TASK predicts that a C vacancy with added 3 H near the interface of SiO2 on the polar faces of 4H-SiC (3.8 Å into the 4H-SiC from interface 1, the Si face, (0001), of 4H-SiC against SiO2) (remark: one site in one model; one charge is only metastable; the same calculation in HSE06 missed its lab check) has an E(+3/+1) − EV in terms of the 4H-SiC valence band edge of -0.47 eV and an E(+2/+1) − EV in terms of the 4H-SiC valence band edge of -1.63 eV.